Simulation summary

| Formula | Space group | Functional | Remark | Ratio of bulk to shear moduli (K/G) | P-wave velocity VP [km/s] | Transverse wave speed cT [km/s] | vm [km/s] | Debye temperature (ΘD) [K] | Theoretical minimum κL [W/mK] |
|---|---|---|---|---|---|---|---|---|---|
| Mg3NbRh4 | I4/mmm, no. 139 | r²SCAN | metallic, and in good metals electrons carry most of the heat | 1.95 | 5.69 | 3.14 | 3.49 | 422 | 1.1 |